Computed values

r2SCAN meta-GGA gives CGaMoV in P63mc, #186 an energy of formation of -0.37 eV/atom.